r2SCAN run on tetragonal Ba2ZnS2F2 in P-4m2 finished: mean Bader basin volume V_Bader of Ba = 23.9 Å³, mean Bader basin volume V_Bader of Zn = 13.5 Å³, mean Bader basin volume V_Bader of S = 30.7 Å³, mean Bader basin volume V_Bader of F = 14.4 Å³
r2SCAN run on double hexagonal close-packed Y finished: mean Bader basin volume V_Bader of Y = 32.3 Å³
r2SCAN run on tetragonal Cr2Pt8P in P4/mmm finished: mean Bader basin volume V_Bader of Cr = 9.6 Å³, mean Bader basin volume V_Bader of Pt = 16.8 Å³, mean Bader basin volume V_Bader of P = 10.8 Å³
r2SCAN run on cubic Au4Sn3 in I-43d finished: mean Bader basin volume V_Bader of Au = 23.1 Å³, mean Bader basin volume V_Bader of Sn = 19.2 Å³